First-principles data

Compound; Symmetry; System; Theory; Remark; Result
gas-phase reaction AlMe2(NHEt) → AlHMe2 + HN=CHMe; -; -; transition-state theory on ωB97M-V//PBE0-D3(BJ); "not checked against measurements; the saddle lies below the separated products"; "log10 k∞ (s⁻¹) at 200 °C -3.9; log10 k∞ (s⁻¹) at 300 °C -0.9; log10 k∞ (s⁻¹) at 400 °C 1.2"
gaseous MoCl(CO)5⁺; -; triplet, cation of: pentacarbonylchloromolybdenum; ωB97X-D3(BJ); -; θ_max(C–Mo–Cl) 180 °
CH3C(C)O* → CH3CC* + O* on Cu(111); -; -; RPBE//rev-vdW-DF2; -; activation energy from the adsorbed reactant 1.39 eV
iridium (Ir); Fm-3m, #225; vacancy-mediated migration of cobalt, on Ir's site, paired with a vacancy of Ir; DFT-r2SCAN; not checked against measurements; "migration energy for three-dimensional diffusion 2.35 eV; E_saddle,max (solute hops) − E_min (solute–vacancy pair) 1.25 eV; E_b(solute–vacancy), with E_b > 0 for attraction -0.04 eV"
one Cu atom on a free-standing trigonal-prismatic (1H) WSe2 monolayer missing one Se atom from its upper face; -; -; HSE06+rVV10 on r2SCAN+rVV10 geometries; "not checked against measurements; the path crosses beside the opening"; "energy barrier for penetration through the sheet from above, measured from the landing site 3.99 eV; activation energy for passing through the sheet from below, starting from the landing site 2.36 eV"
wurtzite-structure Al0.83Sc0.17N with 2.08% of its cation sites occupied by Y; -; stress-free, one quasi-random Al39Sc8YN48 cell, single domain; r2SCAN+rVV10; this method missed its lab check; "piezo coefficient d33 10.7 pm/V; piezo coefficient d31 -4.2 pm/V; piezo coefficient d15 -3.1 pm/V; film piezoelectric modulus d33,f under substrate clamping, along c 6.97 pm/V"
TS3 for Ga–P cleavage by HF in the GaP cluster model Ga(OH)2(H2O)-PH2 in aqueous solution; -; "6 further explicit waters, etchant at 1 mol/L, a path on which the metal first binds the new group; at this point: Ga-P breaks"; ωB97M-V/SMD//B3LYP-D4; -; "bond order (Wiberg) of the Ga–P linkage to the departing fragment 0.27; IAO-derived charge of the gallium center 1.31 e; charge of the departing P atom in the intrinsic atomic orbital basis 0.15 e"
single Cs atom on free-standing monolayer 1H-WS2 with a single W vacancy; -; where it lands, in a periodic sheet of 80 atoms; r2SCAN+rVV10; -; "E_HOMO vs. vacuum level on the side with the atom -4.28 eV; LUMO energy relative to the vacuum level on the atom's side -3.96 eV"
an extra Mg atom in amorphous Zr2Al2O7; -; charge +2, Fermi level at mid-gap, mean over cells' lowest sites; PBEsol on r2SCAN geometries; "not checked against measurements; a learned potential made the glass"; "solution energy relative to bulk Mg -2.69 eV; solution energy with a gas-phase Mg atom as reference -4.41 eV"
ZrO2 in the polar orthorhombic Pca2₁ phase with Al on 6.25% of the cation sublattice, layered by filling adjacent cation planes ⊥ b in turn, and charge-compensating vacancies on 1.56% of O sites; -; stress-free, Zr30Al2O63 cell; DFT-r2SCAN; not checked against measurements; "a-axis length 5.288 Å; lattice parameter b 5.059 Å; c-axis length 5.097 Å"
Sn(NMe2)4 adsorbed on TiN(111), with a full layer of O in the places of the next N, and H on one O in three; -; coverage 1.08 per nm², reacted: split into SnC6H20N3 (with H2 from the surface, unbound) and C2H7N (with H from the surface, unbound), 1 Sn-N bond opened; r2SCAN+rVV10; "not checked against measurements; an idealized termination; other products may be lower"; energy of reactive adsorption from the gas phase, negative for exothermic adsorption -4.79 eV
amorphous HfO2 film surface with an areal OH density of 6.7/nm²; -; "reaction O-H* + HfCp(NMe2)3 → O-Hf(C5H5)(NMe2)2* + HNMe2 (HfCp(NMe2)3 = (cyclopentadienyl)tris(dimethylamido)hafnium) at a full inhibitor layer of bis(dimethylamino)dimethylsilane (bound by SiMe2(NMe2)2 + H* → SiC4H12N* + C2H7N; 1.7 per nm²), less one molecule per cell,, 1.19 nm² cell, gas at 10 Pa"; transition-state theory on ωB97M-V//r2SCAN+rVV10; "not checked against measurements; from a constrained structure, not a true saddle; one patch of a glass that a learned potential made; with estimated vibrations"; "Arrhenius activation energy of the surface reaction starting from the adsorbed state at 250 °C 0.45 eV; log10 of the first-order rate constant for reaction of the adsorbed species, in s⁻¹, at 250 °C 3.8; base-10 logarithm of the reverse rate coefficient in s⁻¹ at 250 °C 8.6; log10 of the reactive sticking coefficient at 250 °C -1.2"
free pair of neutral indium and tantalum atoms; -; lowest electronic state found, spin-unrestricted; scalar-relativistic PBE0; unlike r2SCAN's; net number of unpaired electrons at 2.4 Å 4
gaseous PCl2; -; name: phosphorus dichloride; r2SCAN-D4//ωB97X-D3(BJ); not checked against measurements; "vertical ionization energy 8.80 eV; adiabatic ionization energy 8.69 eV; E(neutral) − E(anion) with both at the neutral equilibrium geometry 1.17 eV; adiabatic electron affinity 1.42 eV; vertical detachment energy of the anion 1.57 eV"
wz-AlN:Sr,Ge with 12.5% Sr and 12.5% Ge as percentages of all cation sites; -; stress-free, one quasi-random Al36Sr6Ge6N48 cell, single domain; DFT-PBEsol; not checked against measurements; "stiffness coefficient C11 283 GPa; stiffness coefficient C12 122 GPa; stiffness coefficient C13 97 GPa; stiffness coefficient C33 289 GPa; stiffness coefficient C44 81 GPa"
wurtzite AlN with Zn on 6.25% of the cation sites and W on 2.08% of the cation sites; -; stress-free, one quasi-random Al44Zn3WN48 cell; DFT-PBEsol; not checked against measurements; "a-axis length 3.131 Å; c-axis length 5.001 Å"
aluminium nitride (AlN); -; arsenic dopant on a nitrogen site (As_N), charge +1, spin 1/2, about C3v symmetry, nucleus: Al with 4 N at 1.88 to 1.90 Å, 3.61 Å from the atom with the most spin, mean of 6 alike; DD-PBE0 on HSE06 geometries; the isotropic part lacks core polarization; "a_iso(²⁷Al) -1.93 MHz; ²⁷Al anisotropic hyperfine constant b (A∥ = a + 2b) 0.29 MHz"
clean (10-10) face of beta-Si3N4; -; "etch step *NH + HBr(g) → Br (on 1 Si) + *NH-H (HBr splitting its H-Br bond; once the site has reacted with 1 HBr), 1.32 nm² cell"; transition-state theory on r2SCAN+rVV10; "not checked against measurements; a barrierless path may exist"; "log10 of the reaction rate per free site in s⁻¹ from the gas phase at 1 Torr and 600 °C 4.3; decadic logarithm of the barrier-crossing rate constant in s⁻¹ from the adsorbed state at 25 °C 11.2; decadic logarithm of the barrier-crossing rate constant in s⁻¹ from the adsorbed state at 250 °C 11.5; decadic logarithm of the barrier-crossing rate constant in s⁻¹ from the adsorbed state at 600 °C 11.6"
SiH3(NEt2) adsorbed on bare Ge(100), with buckled dimers (p(2×2)); -; coverage 0.78 per nm², intact; r2SCAN+rVV10; -; "net atoms-in-molecules (Bader) charge on the adsorbate 0.05 e; adsorption-induced vacuum level shift -0.99 eV"
Al0.67Sc0.33N, layered hexagonal, buckling suppressed by constraint, Ga dopant on 50% of cation sites; -; stress-free, one quasi-random Ga24Sc16Al8N48 cell; DFT-r2SCAN; -; "a-axis length 3.449 Å; c-axis length 4.496 Å"
S⁺ + Te + 2e⁻ channel in the electron ionization of gas-phase TeS; -; -; PBE0-D3(BJ)//ωB97X-D3(BJ); not checked against measurements; thermochemical threshold at 0 K 13.81 eV
aqueous equilibrium [Ce(H2O)9]⁴⁺ + C2H6O7P2²⁻ ⇌ [Ce(C2H6O7P2)(H2O)7]²⁺ + 2 H2O; -; ligand, in any protonation state: 1-hydroxyethane-1,1-diphosphonate; PBE0-D3(BJ)/SMD//B3LYP-D4 with no outer waters; "the same calculation in ωB97M-V/SMD missed its lab check; the method's mean absolute error on like measurements is 8.8 log units"; log10 K_assoc at T = 25 °C 30.4
rhodium aluminide (RhAl); Pm-3m, #221; one N atom captured by the Al monovacancy, N next to 4 Al and 1 Rh, one Rh atom moved from its own site to a site of Al, including the vacancy's formation, N taken from NH3 with release of H2, removed Al referred to the pure element; PBEsol on rescaled r2SCAN geometries; not checked against measurements; "heat of solution without zero-point correction 5.75 eV; ZPE-corrected solution energy (ZPE from r2SCAN) 5.34 eV"
Al-doped rutile TiO2 with 2 Al replacing Ti and 1 O vacancy per 8 formula units; -; one quasi-random cell, stress-free, space group Cm, the ideal rutile cell's axes a ≤ b, single domain at 0 K and fixed strain; DFT (LDA); "the same calculation in r2SCAN+rVV10 missed its lab check; undoped rutile TiO2 comes out much too soft"; "ε_r along b between E = −1 and +1 MV/cm 44.6; induced polarisation along the b axis at 1 MV/cm, in the stiffer sense 3.80 μC/cm2; b-axis energy storage density (ESD) at 1 MV/cm in the stiffer sense 1.87 J/cm³; electric-field-induced polarisation under 1 MV/cm in the more polarisable sense of the b axis 3.92 μC/cm2; ESD at 1 MV/cm along b (softer bias polarity) 1.96 J/cm³"
gaseous [B(OtBu)3]2; -; -; PBE0-D3(BJ); -; "r(B-O) between the central atom and the ligand 1.365 Å; q(B) of the central atom, IAO 0.64 e; Bader partial charge on the B centre 2.38 e; d(M···M), M = central atom 4.775 Å"
electron-induced loss of a singly charged oxygen cation from gas-phase InO(OH) leaving neutral In(OH) and 2 free electrons; -; -; B2GP-PLYP-D3(BJ)//ωB97X-D3(BJ); not checked against measurements; thermochemical threshold at 0 K 15.99 eV
amorphous Ga-Zn-O with Ga:Zn = 2:1; -; "Zn atom (neighbours O at 1.91, 1.95, 1.97 and 2.07 Å; nearest metal Ga at 2.98 Å; 3.6 Å from the defect) at an O vacancy holding one H (charge 0; as H on metal; the missing O was bonded to 2 Ga and 1 Zn; nearest metals Zn at 1.6 Å, Ga at 1.9 Å, Ga at 2.2 Å, Zn at 3.3 Å and Zn at 3.6 Å)"; HSE06 on r2SCAN geometries; "a learned potential made the glass; this form is never the stable one in HSE06"; "s-projected atomic spin population (PAW sphere) -0.002 electrons; p-projected spin density integrated over the atomic PAW sphere -0.002 electrons; d-projected spin population within the atomic PAW sphere 0.002 electrons"
a-Al2O3/a-InGaZnO4 stack; -; "O atom (bonded to 3 Al at 1.78 to 1.83 Å; 5.3 Å into the amorphous Al2O3 from the interface) in a stack"; DFT-HSE06; one small model of the interface; q_IAO(O) in the ground state -0.89 e
2-atom Ir cluster on a single sheet of h-BN; -; lowest heaped or upright form; r2SCAN+rVV10; -; "shortest Ir-Ir bond length in the cluster 2.23 Å; d_min to surface N 2.20 Å; net Bader charge of the cluster 0.00 e; sum of the Hirshfeld spin moments of the cluster atoms 3.8 μB; metal–support adhesion energy of the whole cluster, with the free cluster held in its adsorbed shape (positive if bound) 1.25 eV"
amorphous 1:3:2 indium-gallium-zinc oxide; -; O atom (bonded to 1 In, 2 Ga and 1 Zn at 1.96 to 2.19 Å), defect-free, quenched sample 5; DFT-r2SCAN; "such values missed their lab check; a learned potential made the glass"; "oxygen-17 quadrupolar coupling C_Q -1.51 MHz; η (EFG) 0.40"
ZrO2 (polar orthorhombic, No. 29) doped with Ca and Mo on 3.12% and 3.12% of the cation sites respectively; -; stress-free, one quasi-random Zr30CaMoO64 cell, uniform polarization reversal with the polar and spacer layers swapping roles; DFT-PBEsol; not checked against measurements; "polarization reversal barrier 30.7 meV per formula unit; energy difference between the reversed and initial states at fixed dopant positions 0.1 meV per formula unit; P_s along c (ΔP/2) 53.2 μC/cm2"
interstitially incorporated H close to where the SiO2 film meets the Si(001) substrate in model 3; -; 0.5 Å into the amorphous SiO2 from interface 1, bonded to 1 Si at charge +1, bonded to 1 Si at charge -1; HISS; "one site in one model; shallow levels aren't counted"; stable charge state throughout the Si band gap 1 e